1. morinite (NaCa$_{2}$Al$_{2}$(PO$_{4}$)$_{2}$(OH)F$_{4}$·2H$_{2}$O): r2SCAN V$_{zz}$(Na) -0.88 ×10²¹ V/m², EFG asymmetry (Na) 0.61, absolute value of the nuclear quadrupole coupling constant of sodium 2.22 MHz, highest Na NQR frequency 1.18 MHz, V$_{zz}$(Ca) -1.64 ×10²¹ V/m², EFG asymmetry (Ca) 0.93